Computed values

[r²SCAN+rVV10] Ag4Rb3Br9 (R-3m): unscreened plasma frequency = 1.48 eV, r.m.s. Fermi speed = 3.35 ×10⁵ m/s, ρλ = 76.7 ×10⁻¹⁶ Ω m², minimum plasma frequency = 0.65 eV, maximum plasma frequency = 1.76 eV, figure of merit ρλ along the optimal transport axis = 54.9 ×10⁻¹⁶ Ω m²
[r2SCAN] Al4Pd2Y5 (Pbam): Y 4d partial density of states at the Fermi level per eV per Y atom = 0.75, Pd 4d partial density of states at the Fermi level per eV per Pd atom = 0.12, Al 3p partial density of states at the Fermi level per eV per Al atom = 0.38
[r2SCAN] UEu6O12 (R-3): theoretical smallest valence-to-conduction band separation at the same k-point = 0.36 eV, theoretical fundamental gap including spin–orbit effects = 0.30 eV
[r²SCAN+rVV10 shifted to the HSE06 gap] Cs3ZnNO3I4 (Pnma): n(0) = 1.80, ε∞ = 3.23, 589 nm refractive index = 1.84, static electronic birefringence = 0.051, birefringence Δn at 589 nm = 0.055, Abbe value = 28
[r²SCAN+rVV10] C8H12IN3 (P-1): average electron effective mass = 5.70 m0
[r2SCAN] MoSnSr2O6 (P2_1/c), tin-119 Mössbauer spectra: Sn isomer shift δ (vs. CaSnO3 or SnO2) = 0.10 mm/s, Sn quadrupole splitting = 0.39 mm/s, principal EFG component Vzz at the Sn site = -4.71 ×10²¹ V/m², Sn-site field-gradient asymmetry parameter = 0.14
[r2SCAN] Ga2Zn5Pt4 (P2/m): number of 4p electrons per gallium atom in filled states = 2.3, occupied Ga 4p band centre relative to EF = -4.27 eV
[r2SCAN] GaCsHP3O10 (Pca2_1): valence-band separation Ev1 − Ev2 = 0.00 eV